PBE+D3(BJ) gives TaNbWSe5S in Cm, no. 8 a formation energy referenced to the Cm phases of TaNbWS6 and TaNbWSe6 of -3.792 meV/atom.